DFT results

1. beta-Ga2O3 (-311) twin GB: DFT-r2SCAN nearest-neighbor Ga-Ga distance 2.93 Å, minimum Ga-O distance 1.82 Å, nearest-neighbor O-O distance 2.49 Å